Computed values

BaCdTe2 in I4/mcm
functional: derived from a search for surface states (r2SCAN+rVV10)
remark: may differ on a face or cut of like energy
semilocal Eg(surface)/Eg(bulk): 100 %